First-principles data

compound & space group & theory & conduction-band effective mass [m₀] \\
\hline
Rb2BeO2 & C2/m & r2SCAN meta-GGA & 0.47 \\